Simulation summary

Calculations on a N-for-O substitution next to a Ca-for-Zr substitution (N_O–Ca_Zr) in monoclinic zirconium oxide (P2₁/c) (charge +3, at a 3-fold site of O, C1 symmetry, local vibrational mode: the highest of 3, mainly a stretch of O-N) with DFT (r2SCAN) (remark: its lab check passed, but had no case like this; the structure may be metastable in r2SCAN) yield an isotope shift of the harmonic wavenumber (¹⁵N in place of ¹⁴N at the defect's N) of -25.8 cm-1 and an isotope shift of the harmonic wavenumber (¹⁸O in place of ¹⁶O at an O 1.24 Å from the defect's N) of -32.3 cm-1.
Calculations on a native O interstitial next to a Si-for-Hf substitution (Oᵢ–Si_Hf) in ordered Hf₀.₅Zr₀.₅O₂ (Pc) (polar orthorhombic phase, Hf and Zr in alternate (001) planes, charge +2, at a 4-fold site of O, C1 symmetry, local vibrational mode: the 4th highest of 5, mainly a stretch of O-Si) with DFT (r2SCAN) (remark: its lab check passed, but had no case like this) yield an isotope shift of the harmonic wavenumber (³⁰Si in place of ²⁸Si at the defect's Si) of -9.3 cm-1 and an isotope shift of the harmonic wavenumber (¹⁸O in place of ¹⁶O at an O 1.64 Å from the defect's Si) of -22.4 cm-1.
Calculations on an interstitial H atom next to a C-for-As substitution (Hᵢ–C_As) in cubic boron arsenide (F4̄3m) (charge 0, C3v symmetry, local vibrational mode: the 4th highest of 9) with DFT (r2SCAN) yield an isotope shift of the harmonic wavenumber (¹³C in place of ¹²C at the defect's C) of -14.4 cm-1.
With DFT (r2SCAN), we obtain for a native N interstitial next to an Al-for-Ga substitution (Nᵢ–Al_Ga) in wurtzite gallium(III) nitride (charge +2, C1 symmetry, local vibrational mode: the 2nd highest of 8) an isotope shift of the harmonic wavenumber (¹⁵N in place of ¹⁴N at an N 1.84 Å from the defect's Al) of -8.0 cm-1.